DFT results

crystal  case  theory  remark  mean Born dynamical charge of niobium in the a direction [e]  average Born effective charge of Nb along the b axis [e]  mean Born effective charge Z*_cc of Nb [e]  mean Born dynamical charge of indium in the a direction [e]  average Born effective charge of In along the b axis [e]  mean Born effective charge Z*_cc of In [e]
(In, Nb) co-doped SrTiO₃ perovskite (1 In and 1 Nb on Ti sites per 8 f.u.)  lowest-energy configuration found, zero stress, space group P1, pseudocubic axes with a ≤ b ≤ c  PBEsol on r2SCAN+rVV10 geometries  not checked against measurements  8.02  6.50  8.06  4.11  4.11  4.11